With transition-state theory on PBEsol with r2SCAN+rVV10's prefactor, we obtain for a single Sb adatom at an A step (with a square microfacet) of Cu(111) (remark: the same calculation in r2SCAN+rVV10 missed its lab check on barriers) a periphery-diffusion hopping rate per path along the foot of the step at 25 °C of 4.1e+06 s⁻¹, a periphery-diffusion hopping rate per path along the foot of the step at 100 °C of 5.9e+07 s⁻¹, a periphery-diffusion hopping rate per path along the foot of the step at 250 °C of 1.2e+09 s⁻¹ and a periphery-diffusion hopping rate per path along the foot of the step at 400 °C of 6.7e+09 s⁻¹.
With DFT (r2SCAN), we obtain for vacancy-mediated Ir diffusion in hafnium diboride (space group P6/mmm, no. 191) (substitutional on the Hf site, paired with V_Hf) (remark: not checked against measurements; activation energies built on it missed their lab check) an activation energy for migration within the (001) plane of 4.99 eV, an upper limit on the migration energy for diffusion in all three dimensions of 8.36 eV and a maximum saddle-point energy of the dopant-moving jumps, with the lowest dopant–vacancy pair as zero of 2.58 eV.